Simulation summary

[r²SCAN on r²SCAN+rVV10 geometries] hydroxylated α-Al2O3(0001) slab carrying 15.3 bridging OH groups per square nanometer of surface, W atom (in Cl4W; bonded to 4 Cl, and to O of the surface) of the adsorbed product of the step O-H* + WCl5 → O-WCl4* + HCl, adsorption density 0.73 nm⁻² (remark: the product may have lower forms): ground-state QTAIM charge of W = 2.32 e, local spin moment m_s(W) in the ground state = 0.81 μB
[DFT (r2SCAN)] RhSi (No. 62), vacancy-mediated W diffusion, Rh-substitutional, in a pair with V_Rh, axes chosen so that c > a > b: Bader charge of W in the lowest-energy configuration = 0.25 e, magnetic moment of the tungsten atom in the minimum-energy configuration = 0 μB, relaxation volume Ω_rel of the lowest-energy state = 0.0 Å³, nearest tungsten-silicon separation in the lowest-energy state = 2.44 Å, nearest tungsten-rhodium separation in the lowest-energy state = 2.96 Å
[r²SCAN on r²SCAN+rVV10 geometries] bare Ge(100) in the p(2×2) buckled-dimer reconstruction, W atom (in F4W; bonded to 4 F, and to 3 Ge of the surface) of the adsorbed product of the step WF5* → WF4* + F* (earlier: WF6 dissociates at its bond to F), adsorption density 0.78 nm⁻² (remark: the product may have lower forms; less sure, as electrons probably drifted into a level that the hole pulls down): final-state partial charge on W from Bader analysis, including the charge of the core hole = 1.93 e, screening electrons gained by the adsorbate with the core hole (Bader count, which overstates charge transfer) = 1.03
[r²SCAN on r²SCAN+rVV10 geometries] pristine InP(110), W atom (in F5W; bonded to 5 F, and to P of the surface) of the adsorbed product of the step WF6 → WF5* + F*, adsorption density 0.68 nm⁻² (remark: the product may have lower forms): ground-state QTAIM charge of W = 2.97 e
[r²SCAN on r²SCAN+rVV10 geometries] am-HfO2 with a surface F concentration of 6.7 at./nm², W atom (bonded to 6 F, and to O of the surface) of intact adsorbed WF6, adsorption density 0.84 nm⁻² (remark: one small patch, and a learned potential made the glass; the surface is metastable, as it has a lower form; a bond of the surface opens; less sure, as electrons probably drifted into a level that the hole pulls down): final-state partial charge on W from Bader analysis, including the charge of the core hole = 3.12 e, screening electrons gained by the adsorbate with the core hole (Bader count, which overstates charge transfer) = 0.55
[r²SCAN on r²SCAN+rVV10 geometries] pristine GaN(10-10), W atom (in F5W; bonded to 5 F, and to N of the surface) of the adsorbed product of the step WF6 → WF5* + F*, adsorption density 1.01 nm⁻² (remark: the product may have lower forms): ground-state QTAIM charge of W = 3.21 e
[DFT (r2SCAN)] ZrSi2 (No. 63), W diffusing interstitially, cell edges c, a, b in order of increasing length: Bader charge of W in the lowest-energy configuration = -0.70 e, magnetic moment of the tungsten atom in the minimum-energy configuration = 0 μB, relaxation volume Ω_rel of the lowest-energy state = 24.9 Å³, nearest tungsten-silicon separation in the lowest-energy state = 2.35 Å, nearest tungsten-zirconium separation in the lowest-energy state = 2.89 Å
[DFT (r2SCAN)] extra W atom in ordinary-density amorphous SiO2 built by bond switching, q = 0, ensemble mean over amorphous models, lowest-energy site in each (remark: the glass is a bond-switching model): Bader charge of W = 1.30 e, total magnetization = 1 μB